First-principles data

WC predicts that CuCo5 (Cmmm, no. 65) has an electronic density of states near the Fermi level (within about 0.2 eV) of 1.025 states/eV per atom, a spin polarization around the Fermi energy of -68.45 % and a highest spin magnetic moment among all atomic sites of 1.680 Bohr magnetons.
MACE-MPA-0 (machine-learned potential) gives InGa4Al2As7 (R3m, no. 160) a formation energy of -0.36 eV per atom.
SCAN predicts that AlSiO3 (P-31m, no. 162) (+2% strain along the [1-100] axis, no transverse cell relaxation) has an orientationally averaged effective hole mass (harmonic average) of 0.840 mₑ.
SCAN+rVV10 predicts that Zn3Sn3Se5Te (C2/m, no. 12) has an electronic density of states near the Fermi level (within about 0.4 eV) of 0.234 states/eV per atom.